DFT results

crystal; space group; system; method; remark; result
amorphous multicomponent oxide with In, Ga and Zn cations in a mole ratio of 1:4:1; -; nearest metal to an H on metal at interstitial H (charge -1); LAK ΔSCF on r²SCAN geometries; "not checked against measurements; a learned potential made the glass; without the cell's charged background, about 0.2 eV higher per unit of positive charge; some sites include a lasting rearrangement of the glass; most sites probably have a lower form"; "core-level In 3d binding-energy shift (relative to its element's mean in the defect-free film, mean over 6 sites where that is In) -0.17 eV; core-level In 3d binding-energy shift (relative to its element's mean in the defect-free film, lowest of 6 sites where that is In) -0.52 eV; core-level In 3d binding-energy shift (relative to its element's mean in the defect-free film, highest of 6 sites where that is In) 0.16 eV; core-level In 3d binding-energy shift (relative to its element's mean in the defect-free film, mean over the 3 sites where it's bonded to 4 O and 1 H) -0.21 eV; core-level In 3d binding-energy shift (relative to its element's mean in the defect-free film, mean over the 3 sites where it's bonded to 5 O and 1 H) -0.13 eV; core-level Zn 2p binding-energy shift (relative to its element's mean in the defect-free film, mean over 5 sites where that is Zn) 0.00 eV"
anatase TiO2 (I41/amd) with Sb/(Sb+Ti) = 6.25% (1.8×10²¹ cm⁻³); -; periodic array of neutral dopants, at the undoped r2SCAN lattice, no spin-orbit coupling; HSE06 on r²SCAN geometries; not checked against measurements; "band velocity relative to the undoped band's (corrected for the array's band folding, at the Fermi surface) 1.04; spectral weight kept by the unfolded band (at the Fermi surface) 91 %; share of the band on Sb (at the Fermi surface) 0.2 %; share of the band on the replaced atom before doping (at the Fermi surface) 6.0 %"
CoH(PF3)4* → Co(PF3)4* + H* on Co/Si-terminated CoSi(100) with 2.6 preadsorbed PF3 per nm²; -; 1.56 nm² cell; harmonic transition-state theory on RPBE//rev-vdW-DF2; "may be too fast, as any rise to the separated fragments isn't counted; the reactant is unbound in this method, so this means little"; "log10 of the forward rate constant in s⁻¹ (200 °C) 2.0; log10 of the forward rate constant in s⁻¹ (300 °C) 4.0; log10 of the forward rate constant in s⁻¹ (400 °C) 5.3"
Re; P63/mmc; Au on Re's site; RPBE on r²SCAN geometries; not checked against measurements; solution energy (against bulk Au) 0.94 eV
Ga3AlP4; P-43m; Ru at an interstitial site (Ru_{i}), an ordered alloy; r²SCAN with HSE06 band edges; a lower state may be missing; "zero phonon line (electron capture at charge +1) 1.24 eV; relaxation energy (electron capture at charge +1) 0.18 eV; mean phonon energy (electron capture at charge +1) 31 meV; lower bound on the Huang Rhys factor (electron capture at charge +1) 5.8; classical barrier to nonradiative capture (electron capture at charge +1) 1.53 eV; emission width at 300 K (electron capture at charge +1) 0.24 eV"
monoclinic zirconia; -; Ti–N complex (TiZr–NO), charge +2, spin 1/2, on the O site with 3 Zr at a mean 2.09 Å, about C1 symmetry, nucleus: Zr with 7 O at 2.07 to 2.28 Å, 3.12 Å from the atom with the most spin; HSE06; "hardly checked against measurements for such a metal; the isotropic part is numerically unsure by about 3 MHz; the isotropic part lacks core polarization"; isotropic ⁹¹Zr hyperfine coupling a -13.7 MHz
adsorbate-free Ge(100) reconstructed p(2×2) with buckled dimers; -; "reaction Ti(NMe2)3* → Ti(NMe2)2* + NMe2* (further dissociation; following Ti(NMe2)4 → Ti(NMe2)3* + NMe2*; the grafted Ti is bonded to one Ge of the surface), 1.28 nm² cell"; transition-state theory on HSE06-D3(BJ)//r²SCAN+rVV10; "not checked against measurements; the reference surface isn't in its lowest form"; "log10 of the rate constant of crossing the barrier in s⁻¹ (100 °C) -29.7; log10 of the rate constant of crossing the barrier in s⁻¹ (200 °C) -20.6; log10 of the rate constant of crossing the barrier in s⁻¹ (300 °C) -14.8; log10 of the rate constant of crossing the barrier in s⁻¹ (400 °C) -10.6"
amorphous oxide of Ga and Zn in the atomic ratio 1:1; -; "O atom (bonded to 1 Ga and 3 Zn; 3.59 Å from the defect) at an O vacancy (charge 0; the missing O was bonded to 2 Ga and 1 Zn; nearest metals Ga at 1.7 Å, Zn at 1.9 Å, Ga at 2.9 Å, Ga at 3.0 Å and Ga at 3.6 Å)"; LAK on r²SCAN geometries; "such values missed their lab check; a learned potential made the glass; includes a lasting rearrangement of the glass"; quadrupole coupling C_Q of ¹⁷O -3.55 MHz